First-principles data

formula & symmetry & functional & direct absorption onset at α = 10 μm⁻¹ [eV] & ideal PCE at 0.5 μm absorber thickness (direct transitions only) [%] \\
\hline
TaInTl$_{2}$Cl$_{8}$ & P2/m & r2SCAN+rVV10 shifted to the HSE06 gap & 1.47 & 32.8 \\